Calculated properties

amorphous WO3 with 4.1 × 10¹⁴ OH/cm² (model of W native oxide), reaction O-H* + Ru(EtCp)2 → O-Ru(EtCp)* + EtCpH (Ru(EtCp)2 = bis(ethylcyclopentadienyl)ruthenium) at a full inhibitor layer of trimethoxy(propyl)silane (bound by Si(nPr)(OMe)3 + H* → SiC5H13O2* + CH4O; 2.0 per nm²), less one molecule per cell,, 1.46 nm² slab cell, gas phase at 10 Pa | transition-state theory on r2SCAN+rVV10 (remark: not checked against measurements; from a constrained structure, not a true saddle; one patch of a glass that a learned potential made; with estimated vibrations) | Arrhenius activation energy Ea with the adsorbed state as initial state, T = 250 °C 1.04 eV | log10 of the prefactor of the reaction from the adsorbed state in s⁻¹ at 250 °C 13.2 | log10 of the rate constant from the adsorbed state in s⁻¹ at 250 °C 3.1 | log10 of the probability of reaction per gas-surface collision at 250 °C -8.8
amorphous HfO2 with 6.7 OH/nm², reaction O-H* + HfCp2Cl2 → O-Hf(C5H5)2Cl* + HCl (HfCp2Cl2 = dichlorobis(cyclopentadienyl)hafnium) at a full inhibitor layer of bis(dimethylamino)dimethylsilane (bound by SiMe2(NMe2)2 + H* → SiC4H12N* + C2H7N; 1.7 per nm²), less one molecule per cell,, 1.19 nm² slab cell, gas phase at 10 Pa | transition-state theory on HSE06-D3(BJ)//r2SCAN+rVV10 (remark: not checked against measurements; from a constrained structure, not a true saddle; one patch of a glass that a learned potential made; with estimated vibrations) | Arrhenius activation energy Ea with the adsorbed state as initial state, T = 250 °C 1.46 eV | log10 of the rate constant from the adsorbed state in s⁻¹ at 250 °C -0.6 | log10 of the probability of reaction per gas-surface collision at 250 °C -3.9
Ru(0001) with 1 ML of H in fcc hollow sites, reaction aniline → NHPh* + H* (by N-H scission), 1.01 nm² slab cell, gas phase at 10 Pa | transition-state theory on r2SCAN+rVV10 (remark: this method missed its lab check on sticking probabilities) | Arrhenius activation energy Ea with the adsorbed state as initial state, T = 250 °C 1.84 eV | log10 of the prefactor of the reaction from the adsorbed state in s⁻¹ at 250 °C 12.3 | log10 of the rate constant from the adsorbed state in s⁻¹ at 250 °C -5.4 | log kb (base 10, backward reaction, s⁻¹) at 250 °C 12.1 | log10 of the probability of reaction per gas-surface collision at 250 °C -15.3
non-crystalline Si3N4 with 4.3 surface NH2 and 4.3 surface NH per square nanometer, reaction Mo(CO)6 → Mo(CO)5* + CO at a full inhibitor layer of trichloro(propyl)silane (bound by Si(nPr)Cl3 + H* → SiC3H7Cl2* + HCl; 2.6 per nm²), less one molecule per cell,, 1.16 nm² slab cell, gas phase at 10 Pa | transition-state theory on optB88-vdW//r2SCAN+rVV10 (remark: not checked against measurements; its edge-sharing tetrahedra may be unusually reactive; one patch of a glass that a learned potential made; the slab has a lower form; with estimated vibrations) | Arrhenius activation energy Ea with the adsorbed state as initial state, T = 250 °C 1.87 eV | log10 of the rate constant from the adsorbed state in s⁻¹ at 250 °C -5.7 | log kb (base 10, backward reaction, s⁻¹) at 250 °C 6.6 | log10 of the probability of reaction per gas-surface collision at 250 °C -16.8
clean W(110) surface, reaction [C4H3N]H* + Hf(NMe2)4 → [C4H3N]Hf(NMe2)3* + HNMe2 (Hf(NMe2)4 = tetrakis(dimethylamido)hafnium) at a full inhibitor layer of pyrrole (bound by pyrrole → C4H4N* + ½ H2; 4.7 per nm²), 1.48 nm² slab cell, gas phase at 10 Pa | transition-state theory on r2SCAN+rVV10 (remark: not checked against measurements; an unconfirmed saddle; with estimated vibrations) | Arrhenius activation energy Ea with the adsorbed state as initial state, T = 250 °C 1.05 eV | log10 of the prefactor of the reaction from the adsorbed state in s⁻¹ at 250 °C 8.5 | log10 of the rate constant from the adsorbed state in s⁻¹ at 250 °C -1.6 | log kb (base 10, backward reaction, s⁻¹) at 250 °C 6.2 | log10 of the probability of reaction per gas-surface collision at 250 °C -11.0
amorphous SiO2 with 4.1 OH per nm², carrying the product of O-H* + Mo(PhEt)2 → O-Mo(PhEt)(PhEt·H)*, reaction Mo(PhEt)(PhEt·H)* + H2 → MoH(PhEt)* + PhEt·H2, 1.45 nm² cell, gas at 10 Pa | transition-state theory on ωB97M-V//r2SCAN+rVV10 (remark: not checked against measurements; a lower path may exist; one patch of a glass that a learned potential made; the precursor's own reaction is doubtful; the slab has a lower form; with estimated vibrations) | Arrhenius activation energy Ea with the adsorbed state as initial state, T = 250 °C 1.03 eV | log10 of the rate constant from the adsorbed state in s⁻¹ at 250 °C 1.3 | log kb (base 10, backward reaction, s⁻¹) at 250 °C 9.7 | log10 of the probability of reaction per gas-surface collision at 250 °C -13.1
clean TiN(100), reaction [C2H3O2]* + MoCp2H2 → H* + [C2H3O2]MoH(C5H5)2* (MoCp2H2 = bis(cyclopentadienyl)dihydridomolybdenum) at a full inhibitor layer of acetic acid (bound by AcOH → C2H3O2* + ½ H2; 5.6 per nm²), 1.78 nm² slab cell, gas phase at 10 Pa | transition-state theory on r2SCAN+rVV10 (remark: not checked against measurements; a higher saddle may lie on the way; an unconfirmed saddle; with estimated vibrations) | Arrhenius activation energy Ea with the adsorbed state as initial state, T = 250 °C 3.17 eV | log10 of the prefactor of the reaction from the adsorbed state in s⁻¹ at 250 °C 12.3 | log10 of the rate constant from the adsorbed state in s⁻¹ at 250 °C -18.3 | log kb (base 10, backward reaction, s⁻¹) at 250 °C 1.9 | lg(rf / s⁻¹) per site, reverse reaction excluded, T = 250 °C -26.9
AlN(0001) with θ(NH2) = 0.75 and θ(NH3) = 0.25 per top-layer Al atom, reaction N-H* + Si(nPr)(OMe)3 → N-Si(nPr)(OMe)2* + MeOH (Si(nPr)(OMe)3 = trimethoxy(propyl)silane), 1.00 nm² slab cell, gas phase at 10 Pa | transition-state theory on rev-vdW-DF2//r2SCAN+rVV10 (remark: this method missed its lab check on sticking probabilities; a higher saddle may lie on the way; the polar slab has an unscreened field) | Arrhenius activation energy Ea with the adsorbed state as initial state, T = 250 °C 1.62 eV | log10 of the rate constant from the adsorbed state in s⁻¹ at 250 °C -6.0 | log kb (base 10, backward reaction, s⁻¹) at 250 °C 7.0 | log10 of the probability of reaction per gas-surface collision at 250 °C -18.3
clean Mo(110) surface, reaction MoCl5 → MoCl4* + Cl* at a full inhibitor layer of hexafluoroacetylacetone (enol) (bound by Hhfac → C5HO2F6* + ½ H2; 2.6 per nm²), 1.54 nm² slab cell, gas phase at 10 Pa | transition-state theory on r2SCAN+rVV10 (remark: not checked against measurements; from a constrained structure, not a true saddle; the top may be a constrained point on the way into the layer; with estimated vibrations) | Arrhenius activation energy Ea with the adsorbed state as initial state, T = 400 °C 0.73 eV | log10 of the prefactor of the reaction from the adsorbed state in s⁻¹ at 400 °C 12.2 | log10 of the rate constant from the adsorbed state in s⁻¹ at 400 °C 6.7 | log kb (base 10, backward reaction, s⁻¹) at 400 °C 2.5 | lg(rf / s⁻¹) per site, reverse reaction excluded, T = 400 °C -2.5
bare cubic TaN(100), distorted, reaction Mo(CO)6 → Mo(CO)5* + CO*, 1.54 nm² cell, gas at 10 Pa | transition-state theory on optB88-vdW//r2SCAN+rVV10 (remark: r2SCAN+rVV10 missed its lab check on sticking probabilities; a structure isn't fully relaxed; its electronic state is in doubt; the ideal slab's distortion is peculiar to this cell; the saddle may be that of another motion) | Arrhenius activation energy Ea with the adsorbed state as initial state, T = 250 °C 0.53 eV | log10 of the rate constant from the adsorbed state in s⁻¹ at 250 °C 8.4 | log kb (base 10, backward reaction, s⁻¹) at 250 °C 11.1 | lg(rf / s⁻¹) per site, reverse reaction excluded, T = 250 °C 4.2
fluorine-functionalized amorphous Al2O3 at a coverage of 7.2 F/nm², reaction MoF6 → MoF5* + F*, 1.11 nm² slab cell, gas phase at 10 Pa | transition-state theory on ωB97M-V//r2SCAN+rVV10 (remark: r2SCAN+rVV10 missed its lab check on sticking probabilities; a lower, reacted state exists; includes a rearrangement of the surface; one patch of a glass that a learned potential made; the slab has a lower form) | Arrhenius activation energy Ea with the adsorbed state as initial state, T = 250 °C 0.09 eV | log10 of the rate constant from the adsorbed state in s⁻¹ at 250 °C 12.8 | lg(rf / s⁻¹) per site, reverse reaction excluded, T = 250 °C 4.2
bare C54-phase TiSi2(001), reaction Hacac → acac* + H* (by O-H scission; Hacac = acetylacetone (enol)), 1.57 nm² slab cell, gas phase at 10 Pa | transition-state theory on r2SCAN+rVV10 (remark: this method missed its lab check on sticking probabilities; other bonds change too; the slab has a lower form) | Arrhenius activation energy Ea with the adsorbed state as initial state, T = 250 °C 0.72 eV | log10 of the prefactor of the reaction from the adsorbed state in s⁻¹ at 250 °C 12.0 | log10 of the rate constant from the adsorbed state in s⁻¹ at 250 °C 5.1 | log kb (base 10, backward reaction, s⁻¹) at 250 °C -0.1 | log10 of the probability of reaction per gas-surface collision at 250 °C 0.0
clean Cu(111) surface, reaction Ru(tmm)(CO)3 → Ru(CO)3* + tmm* (Ru(tmm)(CO)3 = tricarbonyl(trimethylenemethane)ruthenium) at a full inhibitor layer of hexanethiol (bound by HexSH → C6H13S* + ½ H2; 6.1 per nm²), 1.48 nm² slab cell, gas phase at 10 Pa | transition-state theory on rev-vdW-DF2//r2SCAN+rVV10 (remark: not checked against measurements; from a constrained structure, not a true saddle; the inhibitors move aside, over an unknown barrier; with estimated vibrations) | Arrhenius activation energy Ea with the adsorbed state as initial state, T = 250 °C 8.08 eV | log10 of the rate constant from the adsorbed state in s⁻¹ at 250 °C -64.6 | log10 of the probability of reaction per gas-surface collision at 250 °C -81.0
Si(100)-(2×1), with one Cl on each dimer atom, reaction BCl3 → BCl2* + Cl* (opening one of the surface's Si-Si bonds), 1.18 nm² cell, gas at 10 Pa | transition-state theory on r2SCAN+rVV10 (remark: this method missed its lab check on sticking probabilities) | Arrhenius activation energy Ea with the adsorbed state as initial state, T = 250 °C 2.92 eV | log10 of the prefactor of the reaction from the adsorbed state in s⁻¹ at 250 °C 10.7 | log10 of the rate constant from the adsorbed state in s⁻¹ at 250 °C -17.4 | log kb (base 10, backward reaction, s⁻¹) at 250 °C 2.3 | lg(rf / s⁻¹) per site, reverse reaction excluded, T = 250 °C -27.1
a-Si2N2O (NH2: 1.7 nm⁻², OH: 3.4 nm⁻², NH: 3.4 nm⁻²), reaction NH2* + aniline → NHPh* + NH3, 1.18 nm² slab cell, gas phase at 10 Pa | transition-state theory on r2SCAN+rVV10 (remark: this method missed its lab check on sticking probabilities; a lower path may exist; its edge-sharing tetrahedra may be unusually reactive; one patch of a glass that a learned potential made; the slab has a lower form) | Arrhenius activation energy Ea with the adsorbed state as initial state, T = 250 °C 1.51 eV | log10 of the prefactor of the reaction from the adsorbed state in s⁻¹ at 250 °C 11.4 | log10 of the rate constant from the adsorbed state in s⁻¹ at 250 °C -3.2 | log kb (base 10, backward reaction, s⁻¹) at 250 °C -1.8 | log10 of the probability of reaction per gas-surface collision at 250 °C -13.4